First-principles data

InGaZnO4 in a low-density amorphous state at 4.75 g/cm³, Zn atom (bonded to 4 O at 1.93 to 2.05 Å), defect-free, melt-quenched sample 1
functional: r²SCAN with semicore states
remark: such values missed their lab check; a learned potential made the glass
quadrupole coupling C_Q of ⁶⁷Zn: -16.2 MHz